DFT results

NaVS2 (C2/m), (001) in-plane biaxial strain of +3%
functional: DFT (PBEsol)
magnetic moment per atom: 0.00 μB per atom